Calculated properties

Tl2O (R-3m, #166) / r2SCAN+rVV10 / pressure shift rate of the highest-frequency vibrational mode: 5.4 cm-1/GPa / Grueneisen coefficient of the highest-lying vibrational mode: 0.37 / lowest Grüneisen parameter among modes from 50 cm-1 upward: -0.76 / K: 28 GPa
beta-Gd2B4O9 / DFT (r2SCAN) / pressure shift rate of the highest-frequency vibrational mode: 3.7 cm-1/GPa / Grueneisen coefficient of the highest-lying vibrational mode: 0.41 / lowest Grüneisen parameter among modes from 50 cm-1 upward: 0.09 / K: 154 GPa
SrMoO3 (C2/m, #12) / r2SCAN+U / pressure shift rate of the highest-frequency vibrational mode: 23.8 cm-1/GPa / Grueneisen coefficient of the highest-lying vibrational mode: 3.16 / K: 174 GPa
LaSb5O12 (R-3m, #166) / DFT (r2SCAN) / pressure shift rate of the highest-frequency vibrational mode: 6.5 cm-1/GPa / Grueneisen coefficient of the highest-lying vibrational mode: 0.74 / lowest Grüneisen parameter among modes from 50 cm-1 upward: -1.23 / K: 91 GPa